Formula & Space group & System & Method & Remark & Result & experiment \\
\hline
(100) AgSi4 surface & Fmmm & 9.8 Å thick layer & DFT-PBEsol & - & average nearest-neighbor distance 2.437 angstrom; separation of the film's two opposite outermost atomic planes 8.228 angstrom; shortest nearest-neighbor distance 2.358 angstrom & - \\
SiGe & C2/c & Co substituting for Si, 1 in 16 & DFT-PBE & - & lattice parameter a 7.945 angstrom; b-axis lattice constant 7.909 angstrom; cell length c 6.832 angstrom; doped-site bond distance d_avg, averaged over the 4 nearest neighbours 2.265 angstrom; volumetric strain based on volume per atom -0.908 % & - \\
GeSn5N8 & Pm & - & DFT-PBEsol & - & volume 15.6 A^3/atom & - \\
4H-Ge & P63/mmc & (0001) surface, 6.7 Å film, hydrogen-capped & HSEsol & - & ionization potential (IP) 5.08 eV & - \\
TaWSe4 & P-6m2 & neutral V_Se defect (next to 3 Ta), 24-atom supercell, elemental reference states & PBE+D3(BJ) & - & defect formation enthalpy ΔH_f 2.94 eV & - \\
(11-20) LuYO3 surface & P3m1 & 5.4 Å thick layer & MACE-MPA-0 (machine-learned potential) & - & surface energy γ 1.46 J m⁻² & - \\
(11-20) HfVN2 surface & P-6m2 & 8.9 Å thick layer & DFT-r2SCAN & - & WF 3.93 eV & - \\
TaSe2 & P63/mmc & sheet, 5 layers & PBE+D3(BJ) & - & cleavage energy E_cl 0.57 J m⁻² & - \\
α-quartz GeO2 & P3121 & (0001) surface, 5.8 Å film & HSEsol & - & calculated min. direct gap 3.452 eV & bulk GeO2 (hexagonal, quartz type, P3121): band gap 6.6 eV \\
(11-20) Cr2NCl surface & P3m1 & 4.7 Å thick layer & PET-OMat-S (machine-learned potential) & - & surface energy γ 0.61 J m⁻² & - \\
(110) zinc-blende mercury selenide surface & - & 17.4 Å thick layer & SCAN & doubtful: it includes the strain energy of another functional's geometry & surface energy γ 0.17 J m⁻² & - \\
Sc8CuAg3Al4 & Pm-3m & - & DFT (LDA) & - & heat of formation -0.37 eV/atom & - \\